{"formula": "hydrogen-terminated silicon (100)-(2×1) with one hydrogen atom at each end of every dimer", "case": "band of the C-H stretch of CH bonded to two C (4 modes per cell) at the reacting site after the step Si-H* + CoCp2 → Si-C5H5* + CoH(C5H5), in-plane cell area of 1.2 nm²", "xc": "r²SCAN+rVV10", "remark": "the product may have lower forms", "harmonic wavenumber (intensity-weighted mean) [cm-1]": 3197, "anharmonic wavenumber (Morse estimate) [cm-1]": 3071, "harmonic wavenumber with D in place of H [cm-1]": 2368}
{"formula": "amorphous SiO2 with a surface OH density of 4.1 nm⁻²", "case": "band of the O-H stretch of hydrogen-bonded OH bonded to Si (the lower in wavenumber of 2 such; one mode per cell) at the reacting site before the step O-H* + O-Si(nPr)Cl2* → (O)2Si(nPr)Cl* + HCl (earlier: Si(nPr)Cl3 binds at O-H and loses Cl as HCl), in-plane cell area of 1.5 nm²", "xc": "rev-vdW-DF2", "remark": "such values missed their lab check in r2SCAN+rVV10; one small patch, and a learned potential made the glass", "harmonic wavenumber [cm-1]": 3332}